Calculated properties

Hf5TaRu6 [Immm] | r²SCAN+SOC (remark: doubtful: it includes the strain energy of another functional's geometry) | E_form -0.79 eV per atom
Ti4VGa3 [I4/mmm], Al substituting for Ga (8-fold site), 1 in 12 | GGA-PBEsol | substitution energy E_sub 0.28 eV
(001) scheelite-type calcium molybdenum oxide surface [I41/a], 8.5 Å slab | HSE06@PBE | VBM depth below vacuum 8.58 eV
GeS2Se2Sn [P21/m], free-standing 2D crystal, number of layers: 3 | rVV10 | energy of cleavage 0.40 J/m^2
NiAu4Cu3 [Pmmm], neutral Cu-on-Ni antisite, 32-atom cell, from the pure elements | GGA-PBEsol | energy of formation -0.29 eV
AgCuNi2Ti8 [I4/mmm] | r2SCAN meta-GGA | incompressibility 138 GPa
Pb2S2SnTe [P-3m1] | r2SCAN meta-GGA (remark: doubtful) | electron band mass 0.14 m_0
O7Rb2Se2 [C2/c], chlorine-for-oxygen substitution (site 1 of 4), sublattice concentration 1/28 | r2SCAN meta-GGA (remark: doubtful) | calculated widest gap in the density of states around EF 1.550 eV
Sc2PdAg [P4/mmm], neutral Sc-on-Ag antisite, 32-atom cell, from the pure elements | r2SCAN meta-GGA | energy of formation 1.19 eV
(110) HfRu4Zr5 surface [P4/mmm], 4.6 Å slab | r2SCAN meta-GGA | calculated band gap Eg 0.00 eV
AgInSn [F-43m], cadmium-for-indium substitution, sublattice concentration 1/8 | DFT-LDA (remark: doubtful: it includes the strain energy of another functional's geometry) | substitution energy E_sub 0.13 eV
Sr2AuCu [P21/m], (010) surface, 6.7 Å film | r²SCAN+SOC | vacuum work function 2.78 eV